DFT results

DFT (r2SCAN) run on Tl3AgNa2S6 (C2/m, no. 12), (001) plane strained biaxially by +0.75% finished: cell volume per atom = 21.9 Å³ per atom
r2SCAN-L run on Ca2NiPdO6 (R-3), R-3 order with 0% unlike pairs (remark: doubtful: it includes the strain energy of another functional's geometry) finished: total-energy difference E − E(ordered R3) = 7.253 meV/atom
DFT-PBEsol run on PdFeB2 (Imma, no. 74), fixed FeNiB2 cell finished: average nearest-neighbor distance = 1.913 Å, avg. NN distance at the Pd site (7 neighbors) = 2.161 Å
DFT (LDA) run on Mn2NbZr (P4/mmm, no. 123) finished: density of states within about 0.2 eV of the Fermi energy = 0.901 states/eV per atom, largest local spin magnetic moment μ_spin = 0.000 μ_B
r2SCAN+rVV10 run on Co5Si6 (Immm) finished: ΔEf = -0.36 eV atom⁻¹
DFT (LDA) run on Al2NiCuCo4 (Cmmm, no. 65) finished: theoretical electronic band gap = 0.00 eV
DFT (LDA) run on IrSbP (P2_1/c, no. 14) finished: theoretical electronic band gap = 1.20 eV
hybrid DFT (HSE06) run on HgMgTe2 (Aem2, no. 39) finished: cell volume per atom = 34.5 Å³ per atom